First-principles data

Compound  Space group  Case  Theory  Remark  Result  experiment
AgCuCdSnSeS3  P1  +3% biaxial strain in the (010) plane  r²SCAN  -  energy relative to the unstrained cell 9.099 meV/atom; mean in-plane stress, positive in tension 2.054 GPa  -
OsTeSe  Pmn2_1  in the FeTeSe lattice  GW (G0W0 from HSE06)  -  calculated band gap 1.09 eV  -
InGa2N2As  Imm2  -  r²SCAN  -  volume 16.0 Å³/atom  -
MoNiSi2  P4/nmm  -  GGA-PBEsol  -  formation energy -0.57 eV/atom  -
FeCoGa2 intermetallic  C2/m  -  HSE  doubtful: it relaxed to a cell whose proportions differ from the given one's by over 8%  net magnetic moment 0.92 μB/atom  -
Lu4N2Te2Se  C2/m  -  GGA-PBEsol  -  hole mass (harmonic mean over directions) 0.288 m_e; shear modulus (Hill average) 38.20 GPa; Young's modulus (Hill average) 96.83 GPa; highest zone-centre vibration of the computed cell 665.6 cm⁻¹; Poisson's ratio (Hill average) 0.267; longitudinal speed of sound in a polycrystal 3.727 km/s  -
Mg4ZnS5  I-4m2  -  r²SCAN  -  lowest optical phonon at the zone centre (negative if imaginary) 69.92 cm⁻¹  -
GaAl3N3As  Pm  +1.6% uniaxial strain along [100]  PET-OMat-S (machine-learned potential)  -  lowest optical phonon at the zone centre (negative if imaginary) 105.7 cm⁻¹  -
ordered LaSe1.5S0.5  Imm2  -  HSE  doubtful: it includes the strain energy of another functional's geometry  energy of mixing from LaSe2 and LaS2 in the Immm structure 28.33 meV/atom  -
ZrRhBi intermetallic  F-43m  -  r²SCAN  -  volume 21.9 Å³/atom  -
ordered Pt4CoZn0.5Hg0.5  I4/mmm  -  r²SCAN  -  lowest optical phonon at the zone centre (negative if imaginary) -71.84 cm⁻¹  -
ditungsten nitride (W2N)  Pmmn  -  SevenNet-0 (machine-learned potential)  -  formation energy -0.18 eV/atom  W2N (Fm-3m): formation enthalpy = -17 kcal/mol (298 K)